Calculated properties

We ran DFT-r2SCAN on Sn2PdMgSr(001) surface (space group P4/nmm) (outermost layer Pd, subsurface 2 Sn and, on the other side, outermost layer Sr, subsurface Sn) and found that its avg. surface energy γs is 0.93 J/m^2 and its mean direction-averaged surface stress (tensile positive) is 0.5 N/m.
When interstitial Se in 2H-molybdenum(IV) selenide (space group P63/mmc) is calculated with DFT-HSE06 (remark: further charges may be stable), the (0/2−) thermodynamic transition level above the valence band edge is 1.41 eV and the (0/2−) thermodynamic transition level below the conduction band edge is 0.01 eV.
We ran DFT-HSE06 on SrAs2O6(10-10) surface (space group P-31m) (outermost layer 2 O, subsurface As, from the bulk band edges) and found that its IP is 9.8 eV.
When a Mg-on-Sr antisite defect in strontium magnesium molybdenum oxide (Sr2MgMoO6) (space group I4/m) is calculated with DD-RSH-CAM, the (2+/0) thermodynamic transition level above the valence band edge is 1.75 eV and the (2+/0) thermodynamic transition level below the conduction band edge is 2.89 eV.
We ran DFT-HSE06 on Sn-site Sb in SnAl4O7 (space group Pmn21) and found that its (+/0) thermodynamic transition level above the valence band edge is 3.15 eV, its (+/0) thermodynamic transition level below the conduction band edge is 1.52 eV, its (0/−) thermodynamic transition level above the valence band edge is 3.68 eV and its (0/−) thermodynamic transition level below the conduction band edge is 0.98 eV.
We ran r²SCAN with HSE06 band edges on a missing O atom in calcium dioxide (CaO2) (space group C2/c) and found that its unpaired-electron count n_unp at a net charge of 0 is 0.00, its unpaired-electron count n_unp at a net charge of -1 is 1 and its unpaired-electron count n_unp at a net charge of -2 is 0.00.
When a missing Ba atom in Sn3Ba2O8 (space group C2/m) is calculated with r²SCAN with HSE06 band edges, the (3+/2+) thermodynamic transition level above the valence band edge is 0.76 eV, the (3+/2+) thermodynamic transition level below the conduction band edge is 3.10 eV, the (2+/+) thermodynamic transition level above the valence band edge is 0.79 eV, the (2+/+) thermodynamic transition level below the conduction band edge is 3.08 eV, the (−/2−) thermodynamic transition level above the valence band edge is 1.77 eV and the (−/2−) thermodynamic transition level below the conduction band edge is 2.09 eV.
When ZnBaPF(100) surface (space group P4/nmm) (outermost layer ZnBaPF, subsurface ZnBaPF) is calculated with DFT-r2SCAN, the direction-averaged surface stress (tensile positive) is 0.1 N/m.
When CrBa5N5(110) surface (space group C2/m) (outermost layer N, subsurface Ba and Ba, from the bulk band edges) is calculated with DFT-HSE06, the electron affinity χ is 1.9 eV.
When VZrGe(101) surface (space group I4/mmm) (outermost layer half a plane of Zr, subsurface Ge) is calculated with DFT-r2SCAN, the work function φ is 3.9 eV.
When MoTaN(101) surface (space group P4/nmm) (outermost layer Ta, subsurface MoN) is calculated with DFT-r2SCAN, the direction-averaged surface stress (tensile positive) is 1.7 N/m.
When Al8Fe4Ho(110) surface (space group I4/mmm) (outermost layer 2 Al, subsurface 2 Al and HoFe2) is calculated with DFT-r2SCAN, the work function φ is 4.5 eV.
We ran DFT-r2SCAN on Co4YB4(001) surface (space group P42/nmc) (outermost layer Y, subsurface 2 Co) and found that its work function φ is 2.3 eV.
When Mn2NiO8 (space group P-3) is calculated with DFT-HSE06, the calculated bandgap in the monolayer limit is 2.40 eV.
When a pair made of Zr-site Si and Zr-site Al in monoclinic zirconium(IV) oxide (space group P21/c) is calculated with PBE0 (remark: the host may rearrange around Al_Zr–Si_Zr(+2); the host may rearrange around Al_Zr(+1)), the pair binding energy for (Al_Zr–Si_Zr)^{2+} from Al_Zr^{+} + Si_Zr^{+} (positive means attraction) is 0.74 eV.
We ran DFT-r2SCAN on α-Sn4Ir(10-10) surface (outermost layer Sn, subsurface Ir and, on the other side, outermost layer Sn, subsurface Sn and IrSn2) and found that its avg. surface energy γs is 0.84 J/m^2 and its mean direction-averaged surface stress (tensile positive) is 0.7 N/m.
We ran r²SCAN with HSE06 band edges on Si on N's site in ZnCN2 (space group I-42d) (remark: further charges may be stable) and found that its unpaired-electron count n_unp at a net charge of +3 is 0.00, its unpaired-electron count n_unp at a net charge of +1 is 0.00, its unpaired-electron count n_unp at a net charge of 0 is 1 and its unpaired-electron count n_unp at a net charge of -1 is 0.00.
When a single phosphorus impurity atom in C54 titanium disilicide is calculated with DFT-r2SCAN (remark: it replaces Si; with a chemical potential of 0.0 eV for the replaced atom), the enthalpy of solution from the pure element is -0.51 eV.
When MoCu3La4O12(011) surface (space group P21/m) (outermost layer O, subsurface 2 O and La2MoO) is calculated with DFT-r2SCAN, the calculated band gap at the surface is 0.61 eV.
We ran DFT-r2SCAN on Sc3SbO7(001) surface (space group C2221) (outermost layer 2 O, subsurface ScSb and, on the other side, outermost layer Sc2O3, subsurface 2 O) and found that its avg. surface energy γs is 1.23 J/m^2, its lowest empty surface level below the bottom of the conduction band is 1.07 eV and its mean direction-averaged surface stress (tensile positive) is 1.2 N/m.
We ran r²SCAN with HSE06 band edges on O-site N in PZT 80/20 (Pb5Zr4TiO15) (space group Cm) (2a (0.4, 0, 0.42)) and found that its ZPL energy for electron capture by the 0 charge state is 2.75 eV, its relaxation energy for electron capture in charge state 0 is 1.01 eV, its mean phonon energy ħω for electron capture at q = 0 is 55 meV, its classical barrier for nonradiative electron capture in the 0 charge state is 0.76 eV, its vertical emission energy for radiative electron capture by the 0 state is 1.74 eV and its emission FWHM at 300 K for electron capture in charge state 0 is 0.63 eV.
We ran DFT-HSE06 on a randomly mixed alloy of CuSc0.1In0.9O2 (space group R-3m) and found that its calculated Eg (with SOC) is 1.86 eV, its calculated minimum of Ec(k) − Ev(k) over the k-points evaluated is 4.42 eV and its calculated band-gap bowing is 0.64 eV.
When P vacancy in SrAgP (space group P63/mmc) (in the growth that favours it most) is calculated with r²SCAN with HSE06 band edges, the formation energy in the +2 charge state with the Fermi level at the valence band maximum is 2.12 eV, the formation energy in the +1 charge state with the Fermi level at the valence band maximum is 1.37 eV and the formation energy in the 0 charge state with the Fermi level at the valence band maximum is 1.97 eV.
When Ni3O4(201) surface (space group Cmmm) (outermost layer O, subsurface Ni3O2) is calculated with r²SCAN+U, the E − E_VBM of occupied surface states is 0.34 eV, the lowest empty surface level below the bottom of the conduction band is 0.51 eV and the direction-averaged surface stress (tensile positive) is 2.0 N/m.